DFT results

In2Ti2O7 (space group C2/m, monoclinic)
functional: SevenNet-l3i5 (machine-learned potential)
remark: without LO-TO splitting
highest zone-center phonon: 835 cm-1